DFT results

We ran r²SCAN+rVV10 on Ca5Al2Sb6 (space group Pbam) and found that its lattice thermal conductivity in its best direction at 300 K by the Boltzmann equation in r2SCAN is 2.80 W/(m K). We ran r2SCAN meta-GGA on ordered BeTe$_{0.6}$Se$_{0.4}$ (space group No. 5) (temperature: 300) and found that its lattice thermal conductivity in its best direction at 300 K by the Boltzmann equation in r2SCAN is 37.64 W/(m K), its mean lattice thermal conductivity with one isotope of each element at 300 K by the Boltzmann equation in r2SCAN is 50.38 W/(m K), its share of the heat-carrying phonons' scattering that is by four-phonon collisions at 300 K by the Boltzmann equation in r2SCAN is 5.3 %, its free path beyond which half of the heat is carried at 300 K by the Boltzmann equation in r2SCAN is 191.6 nm, its lattice thermal conductivity along a at 300 K by the Boltzmann equation in r2SCAN is 35.09 W/(m K) and its lattice thermal conductivity along b at 300 K by the Boltzmann equation in r2SCAN is 34.31 W/(m K). We ran r²SCAN+rVV10 on CuTaS$_{3}$ (space group No. 62) (temperature: 300, grain: 20) and found that its lattice thermal conductivity in its best direction at 300 K by the Boltzmann equation in r2SCAN is 16.86 W/(m K), its mean lattice thermal conductivity with one isotope of each element at 300 K by the Boltzmann equation in r2SCAN is 8.63 W/(m K), its share of the heat-carrying phonons' scattering that is by four-phonon collisions at 300 K by the Boltzmann equation in r2SCAN is 5.0 %, its free path beyond which half of the heat is carried at 300 K by the Boltzmann equation in r2SCAN is 116.5 nm, its lattice thermal conductivity along a at 300 K by the Boltzmann equation in r2SCAN is 4.38 W/(m K) and its lattice thermal conductivity along b at 300 K by the Boltzmann equation in r2SCAN is 16.86 W/(m K). When Mg4CdS5 (space group I-4m2) is calculated with r2SCAN meta-GGA, the lattice thermal conductivity in its best direction at 300 K by the Boltzmann equation in r2SCAN is 15.07 W/(m K). We ran r²SCAN+rVV10 on kyanite (Al$_{2}$SiO$_{5}$) and found that its lattice thermal conductivity in its best direction at 300 K by the Boltzmann equation in r2SCAN is 29.24 W/(m K). When LiRhSnO$_{4}$ (space group No. 74) is calculated with r2SCAN meta-GGA, the lattice thermal conductivity in its best direction at 300 K by the Boltzmann equation in r2SCAN is 22.57 W/(m K). We ran r2SCAN meta-GGA on Zn$_{3}$Se$_{2}$S (space group No. 9) and found that its lattice thermal conductivity in its best direction at 300 K by the Boltzmann equation in r2SCAN is 15.57 W/(m K). We ran r2SCAN meta-GGA on Li$_{2}$Mg$_{3}$Si$_{2}$ (space group No. 160) and found that its lattice thermal conductivity in its best direction at 300 K by the Boltzmann equation in r2SCAN is 3.56 W/(m K). When RbSn3As3 (space group Pnma) is calculated with r²SCAN+rVV10, the lattice thermal conductivity in its best direction at 300 K by the Boltzmann equation in r2SCAN is 3.49 W/(m K). When Ba$_{2}$SrUO$_{6}$ (space group No. 14) is calculated with r2SCAN meta-GGA, the lattice thermal conductivity in its best direction at 300 K by the Boltzmann equation in r2SCAN is 1.86 W/(m K). When chalcopyrite CuAlS$_{2}$ (temperature: 300) is calculated with r2SCAN meta-GGA, the lattice thermal conductivity in its best direction at 300 K by the Boltzmann equation in r2SCAN is 7.15 W/(m K), the mean lattice thermal conductivity with one isotope of each element at 300 K by the Boltzmann equation in r2SCAN is 7.10 W/(m K), the share of the heat-carrying phonons' scattering that is by four-phonon collisions at 300 K by the Boltzmann equation in r2SCAN is 14.0 %, the free path beyond which half of the heat is carried at 300 K by the Boltzmann equation in r2SCAN is 322.6 nm, the lattice thermal conductivity along a at 300 K by the Boltzmann equation in r2SCAN is 7.15 W/(m K) and the lattice thermal conductivity along b at 300 K by the Boltzmann equation in r2SCAN is 7.15 W/(m K). We ran r2SCAN meta-GGA on Y$_{3}$InO$_{6}$ (space group No. 148) and found that its lattice thermal conductivity in its best direction at 300 K by the Boltzmann equation in r2SCAN is 12.54 W/(m K) and its rise in the lattice thermal conductivity in r2SCAN at 300 K with one isotope of each element is 0.03 %. When Ca$_{2}$ZrO$_{4}$ (space group No. 55) is calculated with r2SCAN meta-GGA, the lattice thermal conductivity in its best direction at 300 K by the Boltzmann equation in r2SCAN is 13.32 W/(m K). We ran r²SCAN+rVV10 on CdGaSbTe (space group R3m) (temperature: 300) and found that its lattice thermal conductivity in its best direction at 300 K by the Boltzmann equation in r2SCAN is 7.44 W/(m K), its mean lattice thermal conductivity with one isotope of each element at 300 K by the Boltzmann equation in r2SCAN is 7.12 W/(m K), its share of the heat-carrying phonons' scattering that is by four-phonon collisions at 300 K by the Boltzmann equation in r2SCAN is 21.9 %, its free path beyond which half of the heat is carried at 300 K by the Boltzmann equation in r2SCAN is 53.1 nm, its lattice thermal conductivity along a at 300 K by the Boltzmann equation in r2SCAN is 7.44 W/(m K) and its lattice thermal conductivity along b at 300 K by the Boltzmann equation in r2SCAN is 7.44 W/(m K). When SrGa2O4 (space group P63) is calculated with r2SCAN meta-GGA, the lattice thermal conductivity in its best direction at 300 K by the Boltzmann equation in r2SCAN is 1.12 W/(m K). When K$_{2}$SrMgSb$_{2}$ (space group No. 26) is calculated with r²SCAN+rVV10, the lattice thermal conductivity in its best direction at 300 K by the Boltzmann equation in r2SCAN is 1.64 W/(m K).